Bi6Y5Lu [C2/m] / DFT (PBEsol) / formation energy: -0.93 eV atom⁻¹